Calculated properties

rutile GeO2, +1% uniaxial strain along [001] by G0W0+BSE -> index of refraction n at a wavelength of 589 nm accounting for electron-hole attraction 1.941; vs observed: unstrained GeO2 (tetragonal, rutile, P42/mnm): refractive index 2.05
ordered Cd0.2Zn0.8Se0.4Te0.6 [R3m], +1% uniaxial strain along [1-100] by DFT-r2SCAN -> lowest optical phonon frequency at Γ (imaginary shown as negative) 25.98 cm-1